First-principles data

compound, case, theory, remark, "gas permeation barrier, taken as the maximum insertion energy along the easiest path through the glass with respect to the free gas [eV]", "bottleneck energy of the easiest diffusion path through the glass, relative to the most stable site [eV]"
a-Si2N2O, "one triplet O2 molecule, at the bottleneck of one simulation cell, centered 1.92 Å from the nearest atom of the unperturbed glass, shortest guest–host contact O···Si 1.99 Å", r2SCAN on r2SCAN+rVV10 geometries, "not checked against measurements; a learned potential made the glass; the search can miss sites where the gas takes an electron or reacts; for the intact gas, which may also react with the glass; the gas reacts beyond the saddle; the gas is partly an ion, which semilocal DFT favours; some of the gas's spin passes to the glass", 2.68, 2.79
SiO2 in a low-density amorphous state, "one NH3 molecule, diffusion bottleneck of a single cell, in an Si9O9 ring, centered 2.8 Å from the closest atom of the guest-free glass, closest contact d(H–O) = 2.33 Å", r2SCAN on r2SCAN+rVV10 geometries, "not checked against measurements; the glass is a bond-switching model; one of the path's saddles is unconfirmed, so the barrier may be too low; a lower path may be missing; the top is approximate, as no saddle converged", -0.05, 0.49